Calculated properties

The Sn<sub>Hf</sub>–H<sub>i</sub> pair in monoclinic HfO<sub>2</sub> (charge 0, spin 1/2, about C1 symmetry) was studied in PBEsol on HSE06 geometries (remark: this charge is never the stable one), where its net spin on all the H atoms equals 0.00 electrons, its net spin on all the Hf atoms equals 0.10 electrons, its net spin on all the O atoms equals 0.53 electrons and its net spin on all the Sn atoms equals 0.36 electrons.
The H<sub>i</sub>–H<sub>i</sub> pair in monoclinic ZrO<sub>2</sub> (space group No. 14) (charge -1, spin 1/2, about C1 symmetry) was studied in r2SCAN on HSE06 geometries (remark: this charge is never the stable one), where its net spin on all the H atoms equals 0.02 electrons, its net spin on all the O atoms equals 0.28 electrons and its net spin on all the Zr atoms equals 0.70 electrons.
Within PBEsol on HSE06 geometries, the P<sub>Si</sub>–H<sub>i</sub> pair in α-quartz SiO<sub>2</sub> (charge -1, spin 1/2, about C1 symmetry) (remark: this charge is never the stable one) is found to have a net spin on all the H atoms of 0.13 electrons, a net spin on all the O atoms of 0.36 electrons, a net spin on all the P atoms of 0.47 electrons and a net spin on all the Si atoms of 0.03 electrons.